Simulation summary

compound & case & functional & remark & result \\
\hline
MeCp/Rh(100) adlayer & 1.16 nm² cell & rev-vdW-DF2 & not checked against measurements; a forced packing, past saturation & ΔE$_{f}$ per adsorbate at 4.3 nm^-2 vs. CH$_{4}$(g) and H$_{2}$(g), mean 5.19 eV \\
an adlayer of CH3C on Al/Cu-terminated θ-CuAl2(101) & 1.41 nm² cell & rev-vdW-DF2 & not checked against measurements; the surface itself rearranges & ΔE$_{f}$ per adsorbate at 2.8 nm^-2 vs. CH$_{4}$(g) and H$_{2}$(g), mean 2.37 eV; ΔE$_{f}$ per adsorbate at 4.3 nm^-2 vs. CH$_{4}$(g) and H$_{2}$(g), mean 2.37 eV; ΔE$_{f}$ per adsorbate at 5.7 nm^-2 vs. CH$_{4}$(g) and H$_{2}$(g), mean 2.36 eV; ΔE$_{f}$ per adsorbate at 8.5 nm^-2 vs. CH$_{4}$(g) and H$_{2}$(g), mean 2.48 eV; ΔE$_{f}$ per adsorbate at 9.9 nm^-2 vs. CH$_{4}$(g) and H$_{2}$(g), mean 2.59 eV \\
an adlayer of dmap on Al-terminated Ni2Al3(10-11) & 1.21 nm² cell, dmap: 1-dimethylamino-2-propoxide & rev-vdW-DF2 & not checked against measurements & average formation energy ΔE$_{form}$ per adsorbed species at 0.8 adsorbates/nm², with gaseous CH$_{4}$, H$_{2}$O, NH$_{3}$ and H$_{2}$ as references 1.90 eV; average formation energy ΔE$_{form}$ per adsorbed species at 1.7 adsorbates/nm², with gaseous CH$_{4}$, H$_{2}$O, NH$_{3}$ and H$_{2}$ as references 1.98 eV; average formation energy ΔE$_{form}$ per adsorbed species at 2.5 adsorbates/nm², with gaseous CH$_{4}$, H$_{2}$O, NH$_{3}$ and H$_{2}$ as references 2.27 eV; average formation energy ΔE$_{form}$ per adsorbed species at 4.1 adsorbates/nm², with gaseous CH$_{4}$, H$_{2}$O, NH$_{3}$ and H$_{2}$ as references 2.91 eV; average formation energy ΔE$_{form}$ per adsorbed species at 5.0 adsorbates/nm², with gaseous CH$_{4}$, H$_{2}$O, NH$_{3}$ and H$_{2}$ as references 3.29 eV \\
η2-CuAl(001) (Al/Cu-terminated, axes b < c < a) with a CH$_{3}$C adlayer & 1.23 nm² cell & r2SCAN+rVV10//rev-vdW-DF2 & not checked against measurements & ΔE$_{f}$ per adsorbate at 0.8 nm^-2 vs. CH$_{4}$(g) and H$_{2}$(g), mean 2.36 eV; ΔE$_{f}$ per adsorbate at 4.1 nm^-2 vs. CH$_{4}$(g) and H$_{2}$(g), mean 2.37 eV \\
Al-terminated NiAl(100) with an adlayer of CH & 1.0 nm² cell & r2SCAN+rVV10//rev-vdW-DF2 & not checked against measurements & ΔE$_{f}$ per adsorbate at 1.0 nm^-2 vs. CH$_{4}$(g) and H$_{2}$(g), mean 0.72 eV; ΔE$_{f}$ per adsorbate at 4.0 nm^-2 vs. CH$_{4}$(g) and H$_{2}$(g), mean 1.06 eV; ΔE$_{f}$ per adsorbate at 8.0 nm^-2 vs. CH$_{4}$(g) and H$_{2}$(g), mean 1.18 eV; ΔE$_{f}$ per adsorbate at 9.0 nm^-2 vs. CH$_{4}$(g) and H$_{2}$(g), mean 1.23 eV; ΔE$_{f}$ per adsorbate at 10.0 nm^-2 vs. CH$_{4}$(g) and H$_{2}$(g), mean 1.44 eV; ΔE$_{f}$ per adsorbate at 12.1 nm^-2 vs. CH$_{4}$(g) and H$_{2}$(g), mean 1.79 eV \\
layer of O adatoms on the (100) surface of Ir & 1.19 nm² cell & RPBE//rev-vdW-DF2 & - & E$_{f}$ per adsorbate at 14.3 nm⁻² (average, referenced to O$_{2}$(g)) -1.09 eV; E$_{f}$ per adsorbate at 15.9 nm⁻² (average, referenced to O$_{2}$(g)) -0.76 eV \\
adlayer of ZrCp on Al-terminated D023-ZrAl3(110) & 2.45 nm² cell & r2SCAN+rVV10//rev-vdW-DF2 & not checked against measurements; at best metastable in rev-vdW-DF2; a forced packing, past saturation & average formation energy per adsorbate at a coverage of 4.5 nm⁻², relative to bulk Zr and gas-phase CH$_{4}$ and H$_{2}$ 4.86 eV \\
atomic phosphorus adsorbed as a layer on Al/Ru-terminated RuAl(110) & 1.01 nm² cell & rev-vdW-DF2 & not checked against measurements & ΔE$_{f}$ per adsorbate at 1.0 nm^-2 vs. PH$_{3}$(g) and H$_{2}$(g), mean -2.03 eV; ΔE$_{f}$ per adsorbate at 3.9 nm^-2 vs. PH$_{3}$(g) and H$_{2}$(g), mean -2.06 eV; ΔE$_{f}$ per adsorbate at 5.9 nm^-2 vs. PH$_{3}$(g) and H$_{2}$(g), mean -1.73 eV; ΔE$_{f}$ per adsorbate at 7.9 nm^-2 vs. PH$_{3}$(g) and H$_{2}$(g), mean -1.56 eV; ΔE$_{f}$ per adsorbate at 9.9 nm^-2 vs. PH$_{3}$(g) and H$_{2}$(g), mean -1.43 eV; ΔE$_{f}$ per adsorbate at 11.8 nm^-2 vs. PH$_{3}$(g) and H$_{2}$(g), mean -1.28 eV \\